Calculated properties

regular Si-Si bond with added H near the interface of SiO2 on Si0.75Ge0.25(001) strained to Si, at a depth of 1.5 Å in the Si0.75Ge0.25 from interface 1 by DFT-HSE06 (remark: one site in one model; the passivant doesn't stay bonded at the defect; the defect moves or rebonds away from this site; not checked against measurements) -> energy change upon passivation, with atoms supplied by or released as H2 molecules and the Fermi energy at the center of the Si0.75Ge0.25 bandgap (negative when exothermic) 0.28 eV
Si vacancy with added 4 H near the interface of SiO2 on 4H-SiC(11-20), 2.3 Å on the 4H-SiC side of interface 1 by DFT-r2SCAN (remark: one site in one model; the defect moves or rebonds away from this site; its rebonding leaves an atom further out short of a bond; not checked against measurements) -> passivation energy (negative if exothermic) relative to molecular H2, for EF at the 4H-SiC mid-gap -5.53 eV